Computed values

According to HSEsol, the (010) surface of In2GaSb3 in Imm2 (20.3 Å film) has an electron affinity of 4.12 eV. At the MACE-MPA-0 (machine-learned potential) level, Au1 Ga2 Pd5 Sr2 in No. 99 shows a bulk modulus of 76 GPa. At the r2SCAN+D3(BJ)-ATM level, the (010) surface of MgRhSi2 in Cmcm (4.5 Å film) shows a density of states within about 0.2 eV of the Fermi level of 0.743 states/eV per atom. At the OFR2 level, the (100) surface of MgNi2P2 in I4/mmm (11.5 Å film) shows a work function of 4.39 eV.